DFT results

Task: estimate the transition-state theory on PBEsol with r²SCAN+rVV10's prefactor result for a single Co adatom on Cu(100) with Pt in a quarter of its top layer (remark: not checked against measurements; the added element's arrangement is assumed).
Answer: rate per path of hopping in the easiest direction (25 °C) 0.11 s⁻¹, rate per path of hopping in the easiest direction (100 °C) 60 s⁻¹, rate per path of hopping in the easiest direction (250 °C) 74000 s⁻¹ and rate per path of hopping in the easiest direction (400 °C) 3.9e+06 s⁻¹

Q: What does transition-state theory on RPBE with PBEsol's prefactor give for a single Hf adatom on Ru(10-10) (remark: the same calculation in r2SCAN+rVV10 missed its lab check on barriers; the program warned about an electronic state; the slab's magnetism may be an artefact; only a scale, as the barrier is under 3 kT)?
A: The rate per path of hopping in the easiest direction (25 °C) is 1e+11 s⁻¹, the rate per path of hopping in the easiest direction (100 °C) is 1.8e+11 s⁻¹, the rate per path of hopping in the easiest direction (250 °C) is 3.4e+11 s⁻¹ and the rate per path of hopping in the easiest direction (400 °C) is 4.8e+11 s⁻¹.